DFT results

* Cu2MoBr6 in R-3, +2.4% biaxial strain in the (0001) plane, other dimensions held: r2SCAN average DOS within approximately ±0.2 eV of the Fermi level 0.619 states/eV per atom, electron spin polarization in an energy window around EF 98.94 %, largest local magnetic moment (spin contribution) 2.013 μ_B
* K2NaInI4 in P2/m, +1.5% uniaxial strain along [010]: LDA strain-induced change in total energy 0.351 meV per atom, tension-positive uniaxial stress 0.201 GPa
* hexagonal gallium mononitride, +3% biaxial strain parallel to (11-20), zero out-of-plane strain: PET-MAD-S 1.6 (machine-learned potential) strain-induced change in total energy 27.57 meV per atom, average of the two in-plane principal stresses (tension taken as positive) 12.17 GPa
* TiNi martensite, uniaxial strain ε = +2% along [100]: PET-OMAD-S (machine-learned potential) (remark: without LO-TO splitting) highest phonon wavenumber at q = 0 (without LO–TO splitting) 259 cm-1
* Al2S3 in C2/m, -1% biaxial strain in the (001) plane: HSE06+D3(BJ) (remark: without LO-TO splitting) highest phonon wavenumber at q = 0 (without LO–TO splitting) 570 cm-1
* CuKCs4O2Te in P4/mmm: r2SCAN+D4 V/N 36 Å^3/atom
* PbIn2CdO6 in R-3: PBEsol Hill shear modulus 47.40 GPa, Young's modulus (Voigt–Reuss–Hill average) 125.2 GPa, C11 212.3 GPa, C12 106.7 GPa, C13 65.95 GPa, C33 164.7 GPa
* GePtO4 in Cmmm: MACE-MPA-0 (machine-learned potential) V/N 11 Å^3/atom
* ζ-diniobium pentoxide: r2SCAN (remark: without LO-TO splitting) highest phonon wavenumber at q = 0 (without LO–TO splitting) 937 cm-1 [lab value: highest zone-centre phonon = 935 cm⁻¹ (B, 298 K)]
* ordered RuGa0.5Al0.5 in P4/mmm: r2SCAN+rVV10 average DOS within approximately ±0.2 eV of the Fermi level 0.781 states/eV per atom, mean Fermi velocity ⟨vF⟩ 4.751 10⁵ m/s
* AgNiTi4 in Cmmm, constrained to the Ti4PdAg lattice: r2SCAN average DOS within approximately ±0.2 eV of the Fermi level 0.634 states/eV per atom
* ordered ZrIn0.5Ga0.5 in P4/mmm: PET-OMat-S (machine-learned potential) C44 72.63 GPa, Hill-averaged Poisson ratio 0.284, polycrystalline longitudinal sound velocity 4.648 km s⁻¹, transverse sound velocity vt of the polycrystalline aggregate 2.554 km s⁻¹, Debye temperature from elastic constants 309.5 K
* Ga6NPSb4 in Pmm2: PBEsol formation enthalpy -0.1 eV per atom
* ReNiB2 in Amm2: PBEsol formation enthalpy -0.2 eV per atom
* As3AlN3P in P3m1: r2SCAN (remark: without LO-TO splitting) highest phonon wavenumber at q = 0 (without LO–TO splitting) 644 cm-1
* tungsten(IV) telluride (WTe2) in R3m: rev-vdW-DF2 V/N 26 Å^3/atom
* InBiSb2S6 in R3m: M08-HX calculated E_gap 3.2 eV
* IrAsTe in Pmn21, -2% biaxial strain parallel to (100): SevenNet-0 (machine-learned potential) V/N 21 Å^3/atom
* SnAlCuSe4 in I-4, +2% biaxial strain parallel to (001), zero out-of-plane strain: HSE06 (remark: without LO-TO splitting) highest phonon wavenumber at q = 0 (without LO–TO splitting) 341 cm-1
* Cd2BeS3 in P-3m1: r2SCAN+D3(BJ)-ATM (remark: without LO-TO splitting) highest phonon wavenumber at q = 0 (without LO–TO splitting) 398 cm-1
* AlSiSe in R-3m, constrained to the AlSiS lattice: optB88-vdW calculated E_gap 1.0 eV
* Mg4Cd2S5Se in R3m: vdW-DF3-opt1 V/N 24 Å^3/atom
* Ag2GeMoN4 in I-4, constrained to the Na2GeMoN4 lattice: PBEsol lowest Γ-point phonon frequency excluding acoustic modes (imaginary reported as negative) 38.26 cm-1
* trimanganese silicide (Mn3Si) in Pm-3n: HSE06 average DOS within approximately ±0.2 eV of the Fermi level 0.398 states/eV per atom, electron spin polarization in an energy window around EF -27.76 %, largest local magnetic moment (spin contribution) 4.047 μ_B [lab value: Mn3Si (DO3, Fm-3m): ordered moment = 0.19 μB (for Mn, A,C site)]